{"compound": "(2×1)-reconstructed Si(100) surface with each dimer atom capped by a single H", "system": "etch step (*Si)2(*SiH)CH + H(g) → (*Si)2CH2 + *SiH• (H• breaking the C-Si dimer bond, from the C side; C in place of the reacting Si atom), cell area 1.18 nm²", "method": "r²SCAN+rVV10", "change in perpendicular dipole moment per cell from the starting surface to the end of the step (positive towards the vacuum, any evolved gas removed) [e Å]": 0.00}
{"compound": "α-cristobalite SiO2(101) surface with 4.9 single silanols/nm²", "system": "etch step (*O)3SiF + COF2(g) → (*O)2SiF2 + *OCOF (COF2 breaking the Si-O back bond), cell area 1.63 nm²", "method": "r²SCAN+rVV10", "shift in the cell's outward dipole moment in the adsorbed-product state, referenced to the surface before the step [e Å]": -0.13}